GaAs in F4̄3m, #216, Ga-site C at the 90° As-core Shockley partial, Burgers vector 1/6⟨112⟩, line along ⟨110⟩, glide plane (111), core structure: glide set, with the double-period reconstruction, one defect per 16.0 Å of line; HSE06 on r2SCAN geometries (remark: not checked against measurements; includes the potential of a charged line, which depends on the cell); core-site defect level (+1/-1) above bulk Ev 0.53 eV; core-site defect level (-1/-3) above bulk Ev 0.74 eV
Si in Fd3̄m, #227, aluminum interstitial at the extrinsic Frank partial, Burgers vector 1/3⟨111⟩, line along ⟨110⟩, fault plane (111), core structure: 5/7 ring, with every atom fourfold, one defect per 15.4 Å of line; r2SCAN (remark: not checked against measurements); core-site defect level (+1/0) above bulk Ev 0.23 eV; core-site defect level (0/-1) above bulk Ev 0.35 eV